crystal & space group & functional & result \\
\hline
Au5RhSc6 & #65 & r2SCAN & permittivity at 633 nm (ε1) -3.6; permittivity at 633 nm (ε2) 5.7 \\
IrRh9Ni2 & #123 & r2SCAN & field gradient Vzz (Ni) -0.62 ×10²¹ V/m²; field gradient's asymmetry (Ni) 0.00; quadrupole coupling size (Ni) 2.44 MHz; highest NQR line (Ni) 1.22 MHz \\
Cs3As2Br9 & #164 & r2SCAN+rVV10 & nearest neighbours (As–Br) 2.51 Å; nearest neighbours (Cs–Br) 3.75 Å \\
CuPd2Ti & #59 & r2SCAN & electrons per atom (filled shells, Ti 3d) 2.8; band centre from the Fermi level (filled shells, Ti 3d) -2.34 eV; electrons per atom (filled shells, Pd 4d) 9.3; band centre from the Fermi level (filled shells, Pd 4d) -3.61 eV; electrons per atom (filled shells, Cu 3d) 9.7; band centre from the Fermi level (filled shells, Cu 3d) -2.92 eV \\
Rb2AgSbS4 & P21/c & r2SCAN+rVV10 shifted to the HSE06 gap & refractive index at 589 nm (at 12° from c) 2.24; refractive index at 589 nm (along b) 2.31; refractive index at 589 nm (at 49° from a) 2.37 \\
CsHg2Br4 & P1 & r2SCAN+rVV10 & mean Bader basin volume (Cs) 40.7 Å³; mean Bader basin volume (Hg) 26.7 Å³; mean Bader basin volume (Br) 38.1 Å³ \\
ThMnSe3 & #63 & r2SCAN & electrons per atom (filled shells, Mn 3d) 5.3; band centre from the valence band top (filled shells, Mn 3d) -3.06 eV; electrons per atom (filled shells, Th 6d) 2.3; electrons per atom (filled shells, Th 5f) 0.6; band centre from the valence band top (filled shells, Th 5f) -1.90 eV; electrons per atom (filled shells, Se 4p) 4.7 \\
InZnAgTi & #99 & r2SCAN & shear modulus 46.1 GPa; Young's modulus 120 GPa; Poisson ratio 0.30; density 7.99 g/cm³; hydrostatic bulk modulus 101 GPa; universal anisotropy index 0.22 \\
CdTl4I6 & #128 & r2SCAN+rVV10 shifted to the HSE06 gap & computed onset above band gap 0.54 eV; onset of direct absorption at 10 per μm 3.50 eV; direct absorption at 589 nm 0.00 per μm; efficiency of an ideal solar cell 0.5 μm thick by direct absorption 2.8 % \\
TaNb5C6 & C2/m & r2SCAN & nearest neighbours (Ta–C) 2.22 Å; nearest neighbours (Nb–C) 2.24 Å \\
Rb3CeF6 & Fm-3m & r2SCAN+U & other spins edge below the valence band top 4.75 eV; other spins edge above the conduction band bottom 0.02 eV \\
NiFe15 & #221 & r2SCAN & states at the Fermi level 0.60 per eV per atom \\
ordered W0.5Mo0.5 & #12 & r2SCAN & absorption of a small sphere in water (400 to 700 nm) 9.4 μm²/μm³; absorption of a small sphere in water (700 to 1350 nm) 5.1 μm²/μm³ \\
Ta2Li2O3F6 & #152 & r2SCAN & mean electron mass 2.40 electron masses \\
C16H15IN2 & P-1 & r2SCAN+rVV10 shifted to the HSE06 gap & refractive index at 589 nm (at 47° from b) 1.68; refractive index at 589 nm (at 39° from c) 2.07; refractive index at 589 nm (at 43° from b) 3.22 \\
BiRuMg & #129 & r2SCAN & absorption of a small sphere in water (400 to 700 nm) 12 μm²/μm³; absorption of a small sphere in water (700 to 1350 nm) 5.8 μm²/μm³ \\